ordered InAs0.75Sb0.25 (Pmm2, no. 25), Pb_In center (next to 4 As), 1 in 16 | r2SCAN | length of lattice vector a: 4.421 Å | b lattice parameter: 8.853 Å | lattice constant c: 6.245 Å | mean distance between the dopant and its 4 nearest neighbours: 2.811 Å | per-atom volume change ΔV/V0: 1.337 %
SrAl4O7 (C2/c), Hg substituting for Al (site 1 of 2), 1 in 16 | HSE06 | length of lattice vector a: 13.23 Å | b lattice parameter: 9.107 Å | lattice constant c: 5.561 Å | mean distance between the dopant and its 4 nearest neighbours: 2.150 Å | per-atom volume change ΔV/V0: 1.983 %
Ba3WO6 (tribarium tungstate) (C2/m, no. 12), Sr_Ba center (5-fold site), 1 in 12 | r2SCAN | length of lattice vector a: 10.50 Å | b lattice parameter: 6.104 Å | lattice constant c: 6.286 Å | mean distance between the dopant and its 5 nearest neighbours: 2.556 Å | per-atom volume change ΔV/V0: -0.770 %
Mg2ScGe (magnesium scandium germanide) (P4/mmm, no. 123) | r2SCAN | length of lattice vector a: 4.170 Å | lattice constant c: 4.453 Å